r2SCAN run on m-hafnia, silicon–copper defect pair (Si_Hf–Cu_i), charge +1, atom: Cu with 5 O at 1.93 to 2.21 Å, 1 Si at 2.34 Å and 1 Hf at 2.80 Å, part of the defect finished: ground-state Bader charge of Cu = 0.67 e
r²SCAN on r²SCAN+rVV10 geometries run on bare Cu2O(111), surface Cu atom (bonded to O; 2.9 Å below the adsorbate-free surface's top heavy atom; one of 3 alike) beside reacted AlMe2(OiPr) (split into C4H10AlO (on Cu and O) and CH3 (on O)), coverage 0.81 per nm² (remark: another termination may be more stable; the surface is metastable, as it has a lower form; includes a rearrangement of the slab; other products may be lower) finished: Bader charge on Cu in the ground state = 0.25 e, Bader charge of Cu with the core hole (hole charge included) = 0.77 e, range of initial-state Cu 2p3/2 core-level shifts among like atoms (max − min) = 0.20 eV